DFT results

## amorphous InGaZnO4 quenched at 270 K/ps, Zn atom (bonded to 4 O at 1.89 to 2.09 Å), melt-quench model no. 1, without defects
LAK on r2SCAN geometries results
remark: such values missed their lab check; a learned potential made the glass
zinc-67 quadrupolar coupling C_Q: -26.8 MHz